V2O2(CN2) (space group P-3m1) by r2SCAN → bulk modulus B_0 181 GPa
Ca-Cu-Zn-Sn compound Ca₂Cu₃ZnSn₄ (space group P4̄m2) by r2SCAN → absorption cross section per unit volume of a small sphere in water from 400 to 700 nm 15 μm²/μm³, absorption cross section per unit volume of a small sphere in water from 700 to 1350 nm 8.2 μm²/μm³
ZnCr2O4 (space group Fd-3m) by r2SCAN+U → maximum spin moment within an atomic sphere 2.43 μ_B, energy of the lowest competing magnetic order relative to the lowest altermagnetic order -2.2 meV per magnetic atom
nickel zirconium selenide NiZr₂Se₄ (space group C2/m) by r2SCAN → ρλ along the worst axis 138 ×10⁻¹⁶ Ω m²